1. Ba1 In1 Sb1 in Pnma, (001)-oriented surface, 9.9 Å film: mBEEF calculated band gap 0.00 eV
2. Ag4 Au5 Ge1 in P4/mmm, (101)-oriented surface, 5.7 Å film: PBEsol+D3(BJ) calculated band gap 0.00 eV
3. ordered Hf0.5Ti0.5NbO4 in Imm2, (100)-oriented surface, 10.1 Å film: HISS calculated band gap 0.00 eV
4. ordered Si0.5Ge0.5O2 in C2221: r²SCAN calculated band gap 5.12 eV
5. BaZnGe, (11-20) film, about 9 Å thick, with La for the outermost Ba: HSE calculated band gap 0.00 eV
6. Mg2Pt2ZnIn in P-4m2: HSE calculated band gap 0.00 eV
7. Hf1 Mg1 Sc1, (100) slab, about 8 Å thick: HSE12+SOC calculated band gap 0.00 eV
8. Sc4RhPd2Ga in R-3m, (10-10) surface, 6.7 Å film: GGA-PBEsol calculated band gap 0.00 eV
9. K2YScTe8 in P422: r²SCAN (remark: doubtful: the gap is so narrow that the bands may be crossed or inverted) calculated band gap 0.13 eV
10. Ag1 Cu5 in Amm2: HSE calculated band gap 0.00 eV
11. ordered HfTa0.5Nb0.5O4 in Cmm2, (100)-oriented surface, 10.2 Å film: HSE12s calculated band gap 0.00 eV
12. ordered AlP0.5Sb0.5 in R3m, (11-20)-oriented surface, 4.1 Å film: HSE calculated band gap 2.45 eV
13. lanthanum trihydride (LaH3) in P63/mmc: GGA-PBEsol calculated band gap 0.26 eV [experiment: LaH3 (Fm-3m): optical gap 1.87 eV]
14. ordered In0.75Ga0.25P0.75Sb0.25 in Amm2, (010)-oriented surface, 8.4 Å film: HISS calculated band gap 1.16 eV
15. ordered Cd0.25Zn0.75S0.75Se0.25 in Cm: N12-SX calculated band gap 2.76 eV
16. Si4 Ti2 V3 in P21/c: HSE calculated band gap 0.00 eV